Simulation summary

Ti5VRh4 [P4/mmm] by DFT-r2SCAN -> formation energy -0.67 eV/atom
ScHf3Cu2 [P4mm] by DFT-r2SCAN -> electrons per atom (filled shells, Sc 3d) 1.9, band centre from the Fermi level (filled shells, Sc 3d) -1.10 eV, electrons per atom (filled shells, Hf 5d) 3.2, band centre from the Fermi level (filled shells, Hf 5d) -1.64 eV, electrons per atom (filled shells, Cu 3d) 9.7, band centre from the Fermi level (filled shells, Cu 3d) -3.34 eV
Co5(HPO4)2(PO4)2·4H2O [C2/c] by DFT-HSE06 -> sizes of the largest moments within atomic spheres (Co) 2.65 μB
C8H6IN3 [Pna21] by r²SCAN+rVV10 -> field gradient Vzz (I) 121 ×10²¹ V/m², field gradient's asymmetry (I) 0.05, quadrupole coupling size (I) 2013 MHz, highest NQR line (I) 603 MHz
Pt5AlSb [P4/mmm] by DFT-r2SCAN -> unscreened plasma energy of free electrons 2.60 eV, lowest plasmon 15.85 eV, plasmonic quality −ε1/ε2 at 633 nm 0.12, sunlight absorbed by an opaque piece 36 %, daylight through a 10 nm film 12 %, width of hyperbolic range 0.00 eV
Pd15AuSn4 [P4/mmm] by DFT-r2SCAN -> unscreened plasma energy of free electrons 2.57 eV, least unscreened plasma energy over polarisations 2.01 eV, plasmonic quality −ε1/ε2 at 633 nm 0.26, sunlight absorbed by an opaque piece 35 %, daylight through a 10 nm film 18 %, width of hyperbolic range 0.00 eV
MgSe [Pm-3n] by r²SCAN+rVV10 -> electrons per atom (filled shells, Se 4p) 5.4, band centre from the valence band top (filled shells, Se 4p) -1.57 eV
La3AsS6 [Cmc21] by DFT-HSE06 -> calculated band gap 2.63 eV